We ran r2SCAN+rVV10 with HSE06 band edges + a hydrogenic model with r2SCAN's band mass on a Mg(i) center in rhombohedral Sb2Te3 (R-3m, no. 166) (optimal growth conditions for doping, Mg at -1.83 eV on a chemical-potential scale where the pure element is 0) (remark: an unsure finite-size correction; a lower state may be missing; not checked against measurements) and found that its defect formation energy ΔHD,q (q = +1, EF = EV) is 1.23 eV and its defect formation energy ΔHD,q (q = 0, EF = EV) is 1.66 eV.
We ran RPBE//rev-vdW-DF2 on H transfer from adsorbed cyclo[CH2CH2CH2CH2CH2CH] to the Si-terminated tetragonal WSi2(112) surface to form adsorbed cyclo[CH2CH2CH2CH2CHCH] (remark: not checked against measurements) and found that its ΔE of reaction with adsorbates at infinite separation is 0.28 eV.
We ran rev-vdW-DF2//r2SCAN+rVV10 on the etch step (*Si)2(*SiCl)Si• + FNO(g) → (*Si)2(*SiCl)SiF + NO(g) (the dangling bond taking F from FNO) on Cl-terminated Si(100)-(2×1) (one Cl per dimer atom) (simulation cell of 1.18 nm²) (remark: not checked against measurements) and found that its E(separated products) − E(separated reactants) is -2.53 eV, its energy of reaction from infinitely separated reactants to surface-bound products prior to desorption is -2.64 eV and its energy required to desorb the volatile reaction product is 0.11 eV.
When CH3C(CH3)N adsorbed on (10-11)-oriented ε-TaN terminated by nitrogen atoms is calculated with rev-vdW-DF2 (remark: this method missed its lab check), the formation energy w.r.t. CH4(g) + NH3(g) + H2(g) is 0.72 eV.